* Ti on the Ni site at the coincidence interface between NiAl(110) and Si-terminated 3C-SiC(111), lowest-energy site, one solute atom per 1.16 nm², 10:14 surface unit cell match, twist angle 10.9°, SiC strain 1.4% and -0.6%: r2SCAN (remark: an idealized interface, with no sites tried inside the SiC) Voronoi volume of the Ti solute 13.9 Å3